DFT results

When the (100) surface of MnP-type NiSi in Pnma (10.2 Å film) is calculated with DFT (PBEsol), the density of states N(E) averaged over approximately E_F ± 0.2 eV is 0.431 states/eV per atom. When the (010) surface of HfTiN2 in Pmmn (8.7 Å film) is calculated with r2SCAN meta-GGA, the density of states N(E) averaged over approximately E_F ± 0.2 eV is 0.410 states/eV per atom. We ran optB88-vdW on a two-dimensional structure of ZrSnTe4 in P2/m (1-layer-thick film) (remark: doubtful: the k-mesh, or the interpolation on it, may be too coarse) and found that its density of states N(E) averaged over approximately E_F ± 0.2 eV is 0.327 states/eV per atom. We ran DFT (PBEsol) on HfZrNbN3(11-20) surface in P3m1 (9.5-Å-thick slab) and found that its density of states N(E) averaged over approximately E_F ± 0.2 eV is 0.430 states/eV per atom. We ran DFT (PBE) on MnP-type IrSi(001) surface (12.5-Å-thick slab) and found that its density of states N(E) averaged over approximately E_F ± 0.2 eV is 0.464 states/eV per atom. When Al in Fm-3m is calculated with WC, the density of states N(E) averaged over approximately E_F ± 0.2 eV is 0.390 states/eV per atom and the mean Fermi speed is 14.98 10⁵ m/s. When B27 TiSi is calculated with RPBE, the density of states N(E) averaged over approximately E_F ± 0.2 eV is 0.310 states/eV per atom. We ran DFT (PBEsol) on GdFeO3-type LaTiO3(001) surface (5.5-Å-thick slab) and found that its density of states N(E) averaged over approximately E_F ± 0.2 eV is 0.539 states/eV per atom. We ran DFT-LDA on a (100) thin film of NiPt (approximately 9 Å thick, {111} in cubic notation, with copper replacing the outermost platinum) and found that its density of states N(E) averaged over approximately E_F ± 0.2 eV is 1.533 states/eV per atom, its spin polarization near the Fermi level is -56.16 % and its maximum atom-resolved spin moment is 0.620 μB. When Au3In(100) surface in Pmmn (9.4-Å-thick slab) is calculated with PW91, the density of states N(E) averaged over approximately E_F ± 0.2 eV is 0.414 states/eV per atom. When Pd2BiSb(11-20) surface in P-6m2 (6.3-Å-thick slab) is calculated with r2SCAN+rVV10, the density of states N(E) averaged over approximately E_F ± 0.2 eV is 0.635 states/eV per atom. When the (10-10) surface of ZrN in P63/mmc (5.5 Å film) is calculated with r2SCAN meta-GGA, the density of states N(E) averaged over approximately E_F ± 0.2 eV is 0.351 states/eV per atom. We ran DFT (PBE) on TaW(100) surface in Cmmm (4.8-Å-thick slab) (remark: doubtful) and found that its density of states N(E) averaged over approximately E_F ± 0.2 eV is 1.300 states/eV per atom. We ran WC on L10 NiFe(110) surface in P4/mmm (5.2-Å-thick slab) and found that its density of states N(E) averaged over approximately E_F ± 0.2 eV is 1.029 states/eV per atom, its spin polarization near the Fermi level is -56.62 % and its maximum atom-resolved spin moment is 2.915 μB. When ω-Hf(0001) surface (7.1-Å-thick slab) is calculated with DFT-LDA, the density of states N(E) averaged over approximately E_F ± 0.2 eV is 0.986 states/eV per atom. We ran DFT (PBEsol) on the (101) surface of phi-AgIn2 in I4/mcm (4.3 Å film) (remark: doubtful) and found that its density of states N(E) averaged over approximately E_F ± 0.2 eV is 0.594 states/eV per atom. When YInN2 in P4/mmm is calculated with r2SCAN meta-GGA (remark: doubtful), the density of states N(E) averaged over approximately E_F ± 0.2 eV is 0.009 states/eV per atom. We ran DFT-LDA on W2Mo(10-10) surface in P-3m1 (11.6-Å-thick slab) and found that its density of states N(E) averaged over approximately E_F ± 0.2 eV is 0.670 states/eV per atom. When Mg2Cu(010) surface in Fddd (6.7-Å-thick slab) is calculated with r2SCAN meta-GGA (remark: doubtful), the density of states N(E) averaged over approximately E_F ± 0.2 eV is 0.490 states/eV per atom. When Mo3CrN4(11-20) surface in P-6m2 (5.6-Å-thick slab) is calculated with DFT-LDA (remark: doubtful), the density of states N(E) averaged over approximately E_F ± 0.2 eV is 0.637 states/eV per atom. We ran DFT (PBEsol) on GeSi4C in P3m1 and found that its density of states N(E) averaged over approximately E_F ± 0.2 eV is 0.067 states/eV per atom. We ran DFT (PBE) on the (11-20) surface of CoCuSi4 in R-3m (3.9 Å film) and found that its density of states N(E) averaged over approximately E_F ± 0.2 eV is 0.410 states/eV per atom. When hexagonal close-packed La(10-10) surface (15.9-Å-thick slab) is calculated with revPBE+D3(BJ) (remark: doubtful: the k-mesh, or the interpolation on it, may be too coarse), the density of states N(E) averaged over approximately E_F ± 0.2 eV is 1.601 states/eV per atom. We ran DFT (PBE) on the (10-10) surface of MnNiTe2 in P-3m1 (10.5 Å film) and found that its density of states N(E) averaged over approximately E_F ± 0.2 eV is 0.569 states/eV per atom, its spin polarization near the Fermi level is 19.60 % and its maximum atom-resolved spin moment is 3.798 μB.